When gaseous SiF3(OSiH3)⁺ (doublet, cation of: trifluoro(siloxy)silane) is calculated with ωB97X-D3(BJ), the Hirshfeld partial charge on the central silicon atom is 0.75 e, the per-atom F Hirshfeld charge is -0.14 e, the Hirshfeld charge on the siloxo ligand is 0.69 e, the Hirshfeld spin population on the central Si atom is 0.01, the unpaired spin population on each fluorine from Hirshfeld analysis is 0.00 and the Hirshfeld spin population on the siloxo ligand is 0.99.
We ran ωB97X-D3(BJ) on gaseous Si(SiH3)Cl3 (name: trichloro(silyl)silane) and found that its Hirshfeld partial charge on the central silicon atom is 0.26 e, its net Hirshfeld charge of the SiH3 fragment is 0.04 e and its per-atom Cl Hirshfeld charge is -0.10 e.
When gaseous Si2Me6 (name: hexamethyldisilane) is calculated with ωB97X-D3(BJ), the Hirshfeld partial charge on the central silicon atom is 0.28 e, the Hirshfeld group charge of each methyl ligand is -0.09 e and the Hirshfeld charge on the trimethylsilyl ligand is 0.00 e.
When gaseous Si(CH2SiMe3)F3⁺ (doublet, cation of: trifluoro(trimethylsilylmethyl)silane) is calculated with ωB97X-D3(BJ), the Hirshfeld partial charge on the central silicon atom is 0.62 e, the Hirshfeld charge on the trimethylsilylmethyl ligand is 0.88 e, the lowest F Hirshfeld atomic charge is -0.17 e, the most positive fluorine Hirshfeld atomic charge is -0.16 e, the Hirshfeld spin population on the central Si atom is 0.00 and the Hirshfeld spin population on the trimethylsilylmethyl ligand is 1.
When gaseous Si2Cl6 (name: hexachlorodisilane (HCDS)) is calculated with ωB97X-D3(BJ), the Hirshfeld partial charge on the central silicon atom is 0.24 e, the Hirshfeld charge on the trichlorosilyl ligand is 0.00 e and the Hirshfeld charge per terminal Cl on the central Si atom is -0.08 e.